Calculated properties

crystal & symmetry & method & remark & E$_{form}$ [eV atom⁻¹] \\
\hline
Au2GaAlO4 & Pmma & r2SCAN+D3(BJ)-ATM & - & -1.72 \\
Na$_{2}$TiCrS$_{4}$ & P2/m & HSE06 & - & -1.40 \\
Zr$_{3}$TaSi$_{4}$ & Pm & AM05 & doubtful: it includes the strain energy of another functional's geometry & -0.91 \\
ordered ScTe$_{0.5}$S$_{0.5}$ & P6$_{3}$/mmc & BEEF-vdW & - & -1.55 \\
Hf$_{2}$IrNi$_{3}$ & R-3m & HSE06 & doubtful: it includes the strain energy of another functional's geometry & -0.55 \\
MgYGaGe2 & P3m1 & PBEsol & - & -0.49 \\
BaSrPCl & R3m & HSE06 & - & -1.81 \\
CaZn$_{5}$As$_{4}$ & P-3m1 & PBEsol & - & -0.33 \\
Ca6MgCd3Al2 & I4mm & r2SCAN & - & -0.27 \\
BaPdAs$_{2}$ & Cmcm & optPBE-vdW & - & -0.84 \\
MgTlO$_{6}$I & P312 & PBEsol & - & -1.11 \\
NbWCN & Pm & HSE06 & doubtful: it includes the strain energy of another functional's geometry & -0.64 \\
InGaAlBP$_{4}$ & I-4 & LDA & doubtful: it includes the strain energy of another functional's geometry & -0.28 \\
Li3Zr3PdPt2Ga3 & Imm2 & optB88-vdW & doubtful: it includes the strain energy of another functional's geometry & -0.76 \\
ScAg$_{5}$Si & P4/mmm & r2SCAN & - & 0.07 \\
MgSc$_{2}$In & P4/mmm & r2SCAN & - & -0.37 \\
MgZrIrCo & F-43m & TPSS & doubtful: it includes the strain energy of another functional's geometry & -0.46 \\
Sn4S6SeTe & R3m & PBEsol & - & -0.37 \\
Ag$_{2}$NiGeS$_{4}$ & I-4 & PET-OMat-S (machine-learned potential) & - & -0.22 \\
Sr2HgO2Br2 & C2/m & r2SCAN-L & - & -2.13 \\
CdGa$_{2}$Se$_{2}$Te$_{2}$ & C2 & LDA & - & -0.44 \\
RbNaS & P-6m2 & LDA & - & -1.08 \\
W$_{2}$RhNi & Pmm2 & optB86b-vdW & - & -0.06 \\
ordered CdS$_{0.5}$Se$_{0.25}$Te$_{0.25}$ & Amm2 & vdW-DF-C09 & - & -0.54 \\
IrSbAs & P2$_{1}$/c & PBEsol & - & -0.47 \\
ordered InTe$_{0.5}$Se$_{0.5}$ & R3m & LDA & - & -0.37 \\
BaLaPd$_{2}$P$_{2}$ & P-3m1 & r2SCAN & - & -1.29 \\
CdAl2S4 & I4/m & PBEsol & - & -0.90 \\
HfZrTiSe$_{6}$ & P312 & BEEF-vdW & - & -1.24 \\
LaCoAs & I41md & r2SCAN & - & -0.95 \\
ordered Ba$_{0.5}$Sr$_{0.5}$PtGe$_{3}$ & Amm2 & MACE-MPA-0 (machine-learned potential) & - & -0.63 \\
ordered NaIn$_{0.5}$Ga$_{0.5}$Se$_{2}$ & I-4 & PET-MAD-S 1.6 (machine-learned potential) & - & -1.01 \\